First-principles data

Compound, Case, Method, Remark, Result
wurtzite GaN with Lu on 8.33% of the cation sites, "stress-free, one quasi-random Ga44Lu4N48 cell, lowest unconstrained path found for polarization reversal in 48 formula units", r2SCAN+rVV10, -, transition-state volume per cation 23.94 Å^3; saddle-point c/a ratio 1.635; calculated band-gap energy (at the transition state) 2.18 eV
"monoclinic HfO2, space group P21/c, doped with erbium (6.25% of cation sites) and containing 1.56% compensating oxygen vacancies", "clamped to the polar phase's (111) plane at 0% biaxial strain, in its own lowest orientation, one quasi-random Hf30Er2O63 cell", r2SCAN+rVV10, the monoclinic phase is strongly distorted, volume/cation 35.15 Å^3; mean in-plane stress (tensile positive) 3.3 GPa